Simulation summary

## otherwise clean InN(10-10), reaction CH3* + H* → CH4(g) (recombinative desorption) at two top atoms that face each other across a trough (In-CH3 and N-H), 1.61 nm² cell
r²SCAN+rVV10 results
QTAIM (Bader) charge of the reacting In atom at the transition state: 1.53 e
QTAIM (Bader) charge of the reacting N atom at the transition state: -1.45 e
QTAIM (Bader) charge of the reacting H atom at the transition state: 0.37 e
QTAIM (Bader) charge of the reacting C atom at the transition state: -0.42 e